trigonal Te (P3221), +3.6% uniaxial strain along [0001], other dimensions held
functional: DFT-PBE
mean distance to the nearest neighbour: 2.896 Å
shortest distance from Te to its first shell of neighbours: 2.896 Å
longest distance from Te to its first shell of neighbours: 2.896 Å

CdSn2GeO4 (Cm), at 3 GPa
functional: rev-vdW-DF2
longest distance from Cd to its first shell of neighbours: 2.452 Å
change in volume: -5.390 %